| Crystal | Symmetry | Case | Functional | Remark | Result |
|---|---|---|---|---|---|
| ThCr2Si2-type BaRu2As2 | I4/mmm | (101) surface, 3.9 Å film | r2SCAN meta-GGA | - | surface formation energy 1.30 J m⁻² |
| HgTeSe2 | C2/m, no. 12 | 2D sheet, 1 layer | TPSS | - | ionization potential 5.42 eV |
| ScCuIn | P31m, no. 157 | neutral Va_{Cu} (next to 6 In and 3 Sc), 27-atom cell | DFT (PBEsol) | - | average DOS within approximately ±0.4 eV of the Fermi level 0.549 states/eV per atom |
| (101)-oriented CsPbCl2Br surface | P4/mbm, no. 127 | 9.4 Å film | SCAN+rVV10 | - | ionization potential 6.19 eV |
| KBiSeTe | R3m | - | DFT-LDA | doubtful: it includes the strain energy of another functional's geometry | formation energy from the elements -0.69 eV per atom |
| VFePtPd | I-4m2, no. 119 | neutral Fe_{Pd}, 32-atom cell | r2SCAN meta-GGA | doubtful | average DOS within approximately ±0.4 eV of the Fermi level 0.707 states/eV per atom; spin polarization ratio near the Fermi energy -59.55 %; total spin moment per cell 11.8 Bohr magnetons; highest spin magnetic moment among all atomic sites 3.130 Bohr magnetons |
| CoPt2Pd2 | I4/mmm, no. 139 | - | DFT (PBEsol) | - | vt (polycrystal) 2.437 km s⁻¹; Debye temperature from elastic wave velocities 337.3 K |
| Ti3Nb2Al2C3 | R-3m, no. 166 | neutral Va_{C} (next to 3 Nb and 3 Ti), 40-atom cell | HISS | - | average DOS within approximately ±0.4 eV of the Fermi level 0.286 states/eV per atom |
| In3GaAs3Sb | Pm, no. 6 | - | DFT (PBEsol) | - | theoretical ε(lowest unoccupied) − ε(highest occupied) 0.000 eV |
| NbNi4 | Imma | - | r²SCAN+rVV10 | - | atomic volume 11.7 Å^3/atom |
| PdIn2 | Fm-3m | (111) surface, 14.7 Å film | HSE06 hybrid DFT | - | electron work function 4.06 eV |
| Co3Ag2 | P3m1, no. 156 | - | HSE06 hybrid DFT | doubtful: it includes the strain energy of another functional's geometry | formation energy from the elements 0.12 eV per atom |
| (100)-oriented CoTi2Si2 surface | P4/mbm, no. 127 | 8.8 Å film | PET-OMat-S (machine-learned potential) | - | surface formation energy 2.25 J m⁻² |
| ZrTi5C6 | C2/m, no. 12 | - | r2SCAN meta-GGA | - | atomic volume 10.7 Å^3/atom |
| (010)-oriented MgCd5Te6 surface | Cm, no. 8 | 13.7 Å film | DFT (PBEsol) | - | theoretical band-gap energy 1.42 eV |
| Zr3Mo3N4 | R32 | neutral N vacancy (site 2 of 2), 40-atom cell, from the pure elements | DFT (PBEsol) | - | formation enthalpy 2.86 eV |